Computed values

* Hg3P2 [Pn-3m]: DFT (PBE) formation energy per atom 0.46 eV per atom